Computed values

We ran r²SCAN+rVV10 on AlMe2Cl adsorbed on Si(100)-(2×1), with one H on each dimer atom (coverage 0.85 per nm², intact) and found that its d_min(Al_ads-H_surf) is 1.91 Å, its largest change in aluminum-chlorine bond length on adsorption is 0.037 Å and its largest change in aluminum-carbon bond length on adsorption is 0.011 Å.